| compound | symmetry | case | method | result | observed |
|---|---|---|---|---|---|
| rhombohedral PtAgRh3 | R3m | - | DFT (PBE) | electronic DOS in a window of about ±0.2 eV centered on the Fermi energy 1.536 states/eV per atom | - |
| cubic VFe2Al | Fm-3m | -1% (110) biaxial strain | DFT (PBE) | elastic strain energy 3.563 meV atom⁻¹; average in-plane stress (σ_xx + σ_yy)/2 (tensile > 0) -4.764 GPa | - |
| monoclinic AgBi2S3Br | P21/m | +2.4% axial strain in the [100] direction | DFT (PBEsol) | longest Bi–neighbour distance in the first coordination sphere 3.336 Å; mean transverse strain ε_trans -0.796 % | - |
| tetragonal Pt2CuAl | P4/mmm | +1.5% axial strain in the [110] direction | MACE-MPA-0 (machine-learned potential) | V/N 14 A^3/atom | - |
| cubic Sc3InN4 | P-43m | - | DFT (PBE) | cell length a 4.930 Å; density 4.236 g/cm³; average nearest-neighbor distance 2.125 Å; minimum distance from N to its nearest neighbors 2.114 Å; longest N–neighbour distance in the first coordination sphere 2.199 Å | - |
| monoclinic Cd3HgZn2Se6 | Cm | - | LAK | hole effective mass (harmonic mean over directions) 0.299 m0 | - |
| Pb2SnGeF8 | P4mm | on the lattice of Ca2SnGeF8 | mBJ | calculated lowest direct band-gap energy E_dir 4.043 eV | - |
| CaFCl | P63/mmc | +1% biaxial strain in the (11-20) plane | DFT (PBE) | average high-frequency dielectric constant 2.899; mean long-wavelength refractive index 1.703 | unstrained CaFCl (phase not stated): refractive index = 1.635 (at 589 nm, least principal value) |